{"compound": "HgSe2", "space_group": "Pa-3, No. 205", "method": "PW91", "density of states within about 0.4 eV of the Fermi energy [states/eV per atom]": 0.269}
{"compound": "AlMn", "space_group": "Pm-3m, No. 221", "method": "RPBE", "net magnetization [Bohr magnetons per atom]": 0.94}